Simulation summary

formula & case & functional & nearest-neighbour F–S distance, charge state +1 [Å] & nearest-neighbour F–Zn distance, charge state -1 [Å] \\
\hline
sphalerite (ZnS) & F in an interstitial position & DD-RSH-CAM & 1.65 & 2.15 \\